DFT results

At the GGA-PBE level, the (110) surface of galena (PbS) in Fm-3m (6.3 Å film) (remark: doubtful: it includes the strain energy of another functional's geometry) shows a specific surface energy of 0.6 J/m2.

At the MACE-MPA-0 (machine-learned potential) level, CuNiAl2 in P4/mmm shows a V/N of 12 Å³ per atom.

According to r²SCAN, MnGaGe in P4/nmm has a calculated band gap of 0.0 eV.

According to HSE, HfWO5 in Pmm2 has a calculated width of the largest electronic gap close to E_F of 0.939 eV and a calculated ε(lowest unoccupied) − ε(highest occupied) of 0.939 eV.

According to HSE06@PBE, the NaLaO2(11-20) surface in R-3m (5.4 Å film) has a calculated minimum vertical band gap of 3.111 eV.

According to rVV10, the (100) surface of TaSiAs in P4/nmm (7.0 Å film) has an E_vac − E_F of 4.7 eV.

According to r²SCAN, the (100) surface of TiVO4 in P-421m (6.8 Å film) has a net magnetization of 0.2 μB per atom.

At the LDA level, V_{Al}^0 (site 2 of 4) in ordered AlSe0.75S0.25 in P3m1 (32-atom cell, from the pure elements) (remark: doubtful: it includes the strain energy of another functional's geometry) shows a defect formation energy of 2.5 eV.

At the vdW-DF-C09 level, Sn_{Ga} in ordered IrIn1.25Ga0.75 in P-43m (1 in 6) shows a near-Fermi-level density of states (DOS, window half-width ≈ 0.4 eV) of 0.466 states/eV per atom.

At the WC level, the Ti4CN3(110) surface in P4/mmm (10.6 Å film) shows an E_vac − E_F of 3.1 eV.

At the PET-OMat-S+D3(BJ) (machine-learned potential) level, PbCd5SeS4Te in Cm shows a formation energy per atom of -0.5 eV atom⁻¹.

According to revPBE+D3(BJ), Mg3Sn in Pm-3m has a near-Fermi-level density of states (DOS, window half-width ≈ 0.2 eV) of 0.348 states/eV per atom and a Fermi velocity averaged over the Fermi surface of 11.26 10⁵ m/s.

According to r²SCAN, Sb_{Zn} in AlGaZnO4 in Imma (1 in 4) has a total spin moment per cell of 1 Bohr magnetons and a largest atomic spin magnetic moment of 0.100 Bohr magnetons.

At the GGA-PBE level, the ordered Hf0.5Ti0.5O2(001) surface in P2/c (10.2 Å film) shows a CBM depth below vacuum of 3.9 eV.

According to GGA-PBEsol, Cs2PbSnCl6 in P4/m has a V/N of 34 Å³ per atom.

At the GGA-PBE level, Al substituting for Sn (site 2 of 2) in Sn2GeSiO8 in Pm (25% Al) (remark: doubtful) shows a total spin moment per cell of 0.105 Bohr magnetons and a largest atomic spin magnetic moment of 0.028 Bohr magnetons.